Rb2PoBr6 [I4/m]
functional: PBEsol
frequency of the lowest Γ-point optical mode (negative values denote imaginary frequencies): 19.16 cm⁻¹
one-third of the trace of the high-frequency dielectric tensor: 3.987
zero-frequency electronic refractive index (directional average): 1.997
refractive index difference n$_{e}$ − n$_{o}$: -0.020

ZnBi2F8 [C2/m]
functional: WC
Hill-averaged shear modulus G$_{H}$: 25.08 GPa
polycrystalline Young's modulus (Hill): 68.99 GPa
isotropic aggregate V$_{S}$: 1.919 km/s
Debye temperature from elastic constants: 266.9 K